| formula | system | method | remark | result |
|---|---|---|---|---|
| bare Mo(110) | band of the C-C stretch of CH bonded to two C and Mo (mixed with the bend of CH bonded to two C and Mo; the highest in wavenumber of 3 such; one mode per cell) at the reacting site after the step C5H5* → C5H4* + H* (earlier: Cp is adsorbed alone), 1.1 nm² cell | r2SCAN+rVV10 | such values missed their lab check in r2SCAN+rVV10; the product may have lower forms | harmonic normal-mode frequency 1362 cm^-1; harmonic band position after H → D exchange 1293 cm^-1 |
| one Ni interstitial in carbon-doped oxide (SiCOH) with one in four bridges being CH2 | q = 0 e, averaged over the simulation cells | HSE06 on r2SCAN geometries | not checked against measurements; the glass is a bond-switching model | migration barrier over 10 Å from the lowest-energy site 1.31 eV |
| Al0.25Ga0.75N grown pseudomorphically on GaN(0001) | N atom (bonded to 1 Al at 1.90 Å and 3 Ga at 1.95 to 2.00 Å; 3.1 Å from the defect's centre; 1.6 Å into the Al0.25Ga0.75N from the interface at the N face (000-1) of GaN) at an N vacancy (charge 0; spin moment 1 μB; 1.6 Å into the Al0.25Ga0.75N from the interface at the N face (000-1) of GaN) in a stack | HSE06 ΔSCF | atoms' shifts narrowly missed their lab check; one small model of the interface; the alloy is an ordered stand-in; the mean of any spin-split line; includes this model's interface dipole | shift in the nitrogen 1s core-electron binding energy from its mean inside the pristine GaN -0.14 eV |
| F-43m GaSb host with zinc incorporated at 1.56% of the gallium lattice positions (2.7×10²⁰ cm⁻³) | regular array of uncharged dopant atoms, r2SCAN+rVV10-optimized cell of the undoped host, spin-orbit effects omitted | r2SCAN | not checked against measurements | Ω_cell × rms hole–dopant matrix element Mkk′ for k and k′ 0.45 Å⁻¹ apart at 0.22 eV from the band edge 44 eV Å³ |
| β-gallium oxide | (N(O)–Ga(i)) defect complex, charge +1, spin 1/2, on the O site with 3 Ga at a mean 1.87 Å, about Cs symmetry, nucleus: N with 4 Ga at 1.87 to 1.98 Å, part of the defect, 1.96 Å from the atom with the most spin | HSE06 | this charge is never the stable one | ¹⁴N principal hyperfine coupling constant (smallest in magnitude) -0.46 MHz; intermediate-magnitude principal value of the ¹⁴N hyperfine tensor -0.78 MHz; principal ¹⁴N hyperfine coupling constant of largest magnitude -0.78 MHz; core polarisation term of the ¹⁴N isotropic HFCC 0.12 MHz |
| one Ne atom on free-standing pristine monolayer InSe | TS geometry for crossing the membrane | r2SCAN+rVV10 | - | calculated Γ–Γ electronic gap with 64 membrane atoms per supercell 2.01 eV |
| a single Cl adatom on bare CoSi2(111), ending in a Si-Co-Si trilayer | - | transition-state theory on r2SCAN+rVV10 | this method missed its lab check on barriers | hopping rate per path in the easiest direction at 25 °C 5.3e+07 s⁻¹; hopping rate per path in the easiest direction at 100 °C 5.4e+08 s⁻¹; hopping rate per path in the easiest direction at 250 °C 7.7e+09 s⁻¹; hopping rate per path in the easiest direction at 400 °C 3.4e+10 s⁻¹ |
| amorphous SiO2 with 2.1 OSiMe3 and 2.1 OH per nm² | Hf atom (bonded to 4 Br, and to 2 O of the surface) of intact adsorbed HfBr4, coverage 0.69 per nm² | HSE06 ΔSCF on r2SCAN+rVV10 geometries | its lab check passed, but had no case like this; one small patch, and a learned potential made the glass; the surface is metastable, as it has a lower form; its calibration, in a metal, may not carry over; less sure for a transition metal in a compound | Hf 4f7/2 binding energy (referenced to the vacuum level of the adsorbate-free surface, calibrated to one measured line) 22.00 eV |